| crystal | system | theory | remark | outward kinetic energy left to the MoS once it has escaped (estimated after a recoil of 11.58 eV) [eV] | outward kinetic energy left to the MoS once it has escaped (estimated after a recoil of 14.6 eV) [eV] |
|---|---|---|---|---|---|
| initially clean Mo(110) surface with S at a coverage of 7.2 × 10¹⁴ cm⁻² | recoil ejection of MoS from the surface, MoS incl. shared ligands, outward surface-normal kick, 10 Mo-Mo, 1 Mo-S, 3 S-Mo surface bonds, Mo 1.72 Å below the top atom, 0.84 nm² cell, 0 K | r2SCAN molecular dynamics | not checked against measurements | 0.50 | 3.70 |